Simulation summary

Ca4BiTe2I (No. 139), neutral H interstitial, 32 atoms/cell / DFT-HSE06 / calculated HOMO-LUMO gap: 0.000 eV
Cu6Zn3Sn3S8Se4 (No. 8), substitutional P on the Se site (site 4 of 4), 12.5% P substitution / DFT-r2SCAN / calculated HOMO-LUMO gap: 0.000 eV
Ta2Te2Se, neutral vacant Se site in a sheet, 30 atoms/cell / DFT-HSE06 / calculated HOMO-LUMO gap: 0.000 eV
stannite Cu2CdSnS4 (No. 121) / DFT-HSE06 / calculated HOMO-LUMO gap: 1.155 eV
Sn3Pt2S10 (P-3m1), neutral Sn interstitial, 45-atom cell / rev-vdW-DF2 / calculated HOMO-LUMO gap: 0.000 eV
Rb2Cd5As4 (No. 63), substitutional In on the Cd site (site 3 of 3), 1/20 substitution / DFT-r2SCAN / calculated HOMO-LUMO gap: 0.000 eV
US2O9 (No. 2), substitutional N on the O site (site 1 of 9), 1/18 substitution / DFT-HSE06 / calculated HOMO-LUMO gap: 2.641 eV / total magnetic moment per cell: 1 Bohr magnetons / largest single-site spin moment (m_max): 0.455 Bohr magnetons
ordered Ge0.3125Si0.6875 (No. 156), neutral vacant Ge site (site 2 of 5), 64 atoms/cell / revTPSS / calculated HOMO-LUMO gap: 0.000 eV
kesterite-type Cu2ZnGeTe4, substitutional Sn on the Cu site (site 1 of 2), 1/10 substitution / DFT (LDA) / calculated HOMO-LUMO gap: 0.000 eV
ordered W0.25Mo0.75Se1.75Te0.25 (No. 6), neutral vacant Mo site (next to 6 Se), 24 atoms/cell / DFT-PBEsol / calculated HOMO-LUMO gap: 0.000 eV
ordered In0.5Ga0.5P (No. 166) / DFT-r2SCAN / calculated HOMO-LUMO gap: 0.179 eV
α-PbO2 (Pbcn), Er substituting for Pb, 1 in 16 / SOGGA / calculated HOMO-LUMO gap: 0.000 eV
SeO2 (Pmc21), Ga substituting for Se (site 2 of 2), 1 in 8 / HSE03 / calculated HOMO-LUMO gap: 2.906 eV / total magnetic moment per cell: 1 Bohr magnetons / largest single-site spin moment (m_max): 0.762 Bohr magnetons
Sr3ZnPtO6 (R-3c), Rh substituting for Pt, 1 in 4 / DFT-r2SCAN (remark: doubtful) / calculated HOMO-LUMO gap: 0.114 eV
Ir3In7 (No. 229), neutral antisite Ir on the In sublattice (7-fold site), 40 atoms/cell / AM05 (remark: doubtful: the moment doesn't fit the electron count, so bands are partly filled on this k-mesh) / calculated HOMO-LUMO gap: 0.000 eV
K2AgAs (No. 63), substitutional Mn on the Ag site, 25% Mn substitution / DFT-HSE06 / calculated HOMO-LUMO gap: 0.696 eV / total magnetic moment per cell: 4 Bohr magnetons / largest single-site spin moment (m_max): 4.014 Bohr magnetons